compound; case; theory; remark; C_Q (e²qQ/h) of ⁶⁷Zn [MHz]
a-InGaZnO (In:Ga:Zn = 1:3:6); "Zn atom (bonded to 4 O; 2.82 Å from the defect) at an O vacancy (charge +2; the missing O was bonded to 4 Zn; nearest metals Zn at 2.4 Å, Zn at 2.8 Å, Zn at 3.0 Å, Zn at 3.1 Å and Ga at 3.6 Å)"; LAK on r2SCAN geometries; "such values missed their lab check; a learned potential made the glass; includes a lasting rearrangement of the glass"; 28.4